Calculations on a neutral Nb-on-W antisite in Nb6WAl (Pm-3) (32-atom cell) with vdW-DF-cx yield a density of states N(E) averaged over approximately EF ± 0.4 eV of 0.877 states/eV per atom.